DFT results

ωB97M-V/SMD//B3LYP-D4 gives the intermediate in the aqueous cleavage of the Ga-N bond of [Ga(OH)3-NH2]⁻ (a cluster model of GaN in an alkali) by HF2⁻ (3 further explicit waters, etchant at 1 mol/L, a path on which the metal first binds the new group; at this point: with the bond whole and a new group other than water on the metal) (remark: continuum solvation is poor at so high a charge) a Wiberg index of the scissile Ga–N bond to the leaving group of 0.36, an intrinsic atomic orbital (IAO) charge on the Ga center of 1.30 e, a leaving N atom charge (IAO) of -0.78 e and a Ga-F Wiberg bond order (new bond) of 0.41. ωB97M-V/SMD//B3LYP-D4 gives TS2 for cleavage of the Ga–N bond of the GaN model cluster GaCl₂(H₂O)-NH₂ by HBr in water (3 further explicit waters, etchant at 1 mol/L, its parts already together, a path on which the metal first binds the new group; at this point: Ga-N breaks and H transfer) a Wiberg index of the scissile Ga–N bond to the leaving group of 0.14, an intrinsic atomic orbital (IAO) charge on the Ga center of 0.83 e and a leaving N atom charge (IAO) of -0.83 e. ωB97M-V/SMD//B3LYP-D4 predicts that the second transition state in the aqueous cleavage of the Ga-N bond of [Ga(OH)3-NH2]⁻ (a cluster model of GaN in an alkali) by H3PO4 (3 further explicit waters, etchant at 1 mol/L, a path on which the metal first binds the new group; at this point: Ga-N breaks) has a Wiberg index of the scissile Ga–N bond to the leaving group of 0.10, an intrinsic atomic orbital (IAO) charge on the Ga center of 1.32 e and a leaving N atom charge (IAO) of -0.83 e. ωB97M-V/SMD//B3LYP-D4 gives the first transition state in the aqueous cleavage of the Ga-N bond of Ga(OH)2(H2O)-NHGa(OH)2(H2O) (a cluster model of GaN) by acetic acid (3 further explicit waters, etchant at 1 mol/L, a path on which the metal first binds the new group; at this point: Ga-O forms and H transfer) a Wiberg index of the scissile Ga–N bond to the leaving group of 0.53, an intrinsic atomic orbital (IAO) charge on the Ga center of 1.30 e, a leaving N atom charge (IAO) of -0.95 e and a Wiberg bond index of the forming Ga–O bond of 0.21. ωB97M-V/SMD//B3LYP-D4 gives the second intermediate in the aqueous cleavage of the Ga-N bond of Ga(OH)2(H2O)-NHGa(OH)2(H2O) (a cluster model of GaN) by two HF (3 further explicit waters, etchant at 1 mol/L, its parts already together, a path on which the metal first binds the new group; at this point: with the bond whole and a new group other than water on the metal) a Wiberg index of the scissile Ga–N bond to the leaving group of 0.47, an intrinsic atomic orbital (IAO) charge on the Ga center of 1.33 e and a leaving N atom charge (IAO) of -0.95 e. ωB97M-V/SMD//B3LYP-D4 predicts that the Ga(OH)₂(H₂O)-NHGa(OH)₂(H₂O) cluster model of GaN at the second transition state of Ga–N cleavage by Cl⁻(aq) (3 further explicit waters, etchant at 1 mol/L, a path on which the metal first binds the new group; at this point: Ga-N breaks) has a Wiberg index of the scissile Ga–N bond to the leaving group of 0.11, an intrinsic atomic orbital (IAO) charge on the Ga center of 1.18 e and a leaving N atom charge (IAO) of -0.99 e. ωB97M-V/SMD//B3LYP-D4 gives the aqueous Ga–N cleavage intermediate of Ga(OH)₂(H₂O)-NHGa(OH)₂(H₂O) (cluster model for GaN) with HBr as the attacking reagent (3 further explicit waters, etchant at 1 mol/L, its parts already together, a path on which the metal first binds the new group; at this point: with the bond whole and a new group other than water on the metal) a Wiberg index of the scissile Ga–N bond to the leaving group of 0.55, an intrinsic atomic orbital (IAO) charge on the Ga center of 1.16 e, a leaving N atom charge (IAO) of -0.95 e and a Ga-Br Wiberg bond order (new bond) of 0.86. ωB97M-V/SMD//B3LYP-D4 predicts that the first transition state for Ga–N bond cleavage in GaCl₂(H₂O)-NH₂ (GaN cluster model) by HBr in water (3 further explicit waters, etchant at 1 mol/L, its parts already together, a path on which the metal first binds the new group; at this point: Ga-Br forms) has a Wiberg index of the scissile Ga–N bond to the leaving group of 0.50, an intrinsic atomic orbital (IAO) charge on the Ga center of 0.96 e, a leaving N atom charge (IAO) of -0.78 e and a Wiberg bond index of the forming Ga–Br bond of 0.38. ωB97M-V/SMD//B3LYP-D4 gives the first transition state in the aqueous cleavage of the Ga-N bond of Ga(OH)2(H2O)-NHGa(OH)2(H2O) (a cluster model of GaN) by H2O2 (keeping its O-O bond) (3 further explicit waters, etchant at 1 mol/L, a path on which the metal first binds the new group; at this point: Ga-O forms and H transfer) a Wiberg index of the scissile Ga–N bond to the leaving group of 0.51, an intrinsic atomic orbital (IAO) charge on the Ga center of 1.31 e, a leaving N atom charge (IAO) of -0.95 e and a Wiberg bond index of the forming Ga–O bond of 0.34. ωB97M-V/SMD//B3LYP-D4 gives Ga(OH)₂(H₂O)-NH₂ in water (before any attack on the bond shown by the dash, its lowest tautomer has a proton moved) a Wiberg index of the scissile Ga–N bond to the leaving group of 0.44, an intrinsic atomic orbital (IAO) charge on the Ga center of 1.38 e, a leaving N atom charge (IAO) of -0.79 e, an ε_HOMO of -10.715 eV and an E(LUMO) (may correspond to a diffuse state) of 0.479 eV. ωB97M-V/SMD//B3LYP-D4 gives the intermediate in the aqueous cleavage of the Ga-N bond of Ga(OH)2(H2O)-NHGa(OH)2(H2O) (a cluster model of GaN) by acetic acid (3 further explicit waters, etchant at 1 mol/L, a path on which the metal first binds the new group; at this point: with the bond whole and a new group other than water on the metal) a Wiberg index of the scissile Ga–N bond to the leaving group of 0.55, an intrinsic atomic orbital (IAO) charge on the Ga center of 1.31 e and a leaving N atom charge (IAO) of -0.95 e. ωB97M-V/SMD//B3LYP-D4 gives the second transition state in the aqueous cleavage of the Ga-N bond of GaCl2(H2O)-NH2 (a cluster model of GaN) by H3PO4 (3 further explicit waters, etchant at 1 mol/L, a path on which the metal first binds the new group; at this point: Ga-N breaks) a Wiberg index of the scissile Ga–N bond to the leaving group of 0.12, an intrinsic atomic orbital (IAO) charge on the Ga center of 1.03 e and a leaving N atom charge (IAO) of -0.83 e. ωB97M-V/SMD//B3LYP-D4 gives the aqueous Ga–N cleavage intermediate of GaCl₂(H₂O)-NH₂ (cluster model for GaN) with HBr as the attacking reagent (3 further explicit waters, etchant at 1 mol/L, its parts already together, a path on which the metal first binds the new group; at this point: with the bond whole and a new group other than water on the metal) a Wiberg index of the scissile Ga–N bond to the leaving group of 0.51, an intrinsic atomic orbital (IAO) charge on the Ga center of 0.84 e, a leaving N atom charge (IAO) of -0.79 e and a Ga-Br Wiberg bond order (new bond) of 0.90.